Task: estimate the rev-vdW-DF2 result for Al3B3N4As2 (P3m1) (on the lattice of Al3B3N4P2).
Answer: mean nearest-neighbour (NN) spacing 1.873 Å and ⟨d_NN⟩ (As site, 3-fold coordination) 2.348 Å

Task: estimate the PBEsol result for MnCo (P-6m2) (on the lattice of TiCo).
Answer: mean nearest-neighbour (NN) spacing 2.496 Å and ⟨d_NN⟩ (Mn site, 6-fold coordination) 2.496 Å

Task: estimate the PBEsol result for YNbO4 (Cmmm) (on the lattice of BiNbO4).
Answer: mean nearest-neighbour (NN) spacing 2.060 Å and ⟨d_NN⟩ (Y site, 6-fold coordination) 2.298 Å

Q: What does PBE give for CaAl2Si2 (P-3m1) (+3% biaxial strain in the (0001) plane, other dimensions held)?
A: The mean nearest-neighbour (NN) spacing is 2.679 Å, the minimum first-shell coordination distance d_min of Si is 2.572 Å and the longest Si bond length in the first coordination shell is 2.605 Å.